First-principles data

Ni2MnIn [Fm-3m, cubic], (110) slab, 4.3 Å thick layer by DFT (PBE) → vacuum work function 4.3 eV
Ta2NbN3 [P-62c, hexagonal], (10-10) slab, 4.5 Å thick layer by DFT (r2SCAN) → vacuum work function 4.4 eV
TlAs [F-43m, cubic], (110) slab, 13.5 Å thick layer by DFT (PBE) → vacuum work function 4.6 eV
WMoTe4, free-standing 2D crystal by DFT (PBEsol) → vacuum work function 4.5 eV